DFT results

Calculations on ordered InAs0.25P0.25Sb0.5 in No. 82 (uniaxial strain ∥ [001]: -1%) with Hartree-Fock yield a volume of 32 Å^3/atom.
Calculations on V4GaGe (vanadium gallium germanide) in No. 123 (under biaxial strain of +1% in the (001) plane) with AM05 yield a volume of 14 Å^3/atom.
With DFT-LDA, we obtain for AuPdSb (gold palladium antimonide) in No. 216 a volume of 21 Å^3/atom.
With EAM (force field), we obtain for Ti3TaMoAl intermetallic in No. 139 (remark: doubtful: it relaxed to a cell whose proportions differ from the given one's by over 8%) a volume of 17 Å^3/atom.